Simulation summary

Compound; Space group; System; Functional; Remark; top zone-centre optical mode [cm-1]
Cu6PAs; P4/mmm; -; PET-OMAD-S (machine-learned potential); without LO-TO splitting; 228
Zn3MgS4; P3m1; uniaxially strained by -2.4% along [0001]; PBEsol; without LO-TO splitting; 394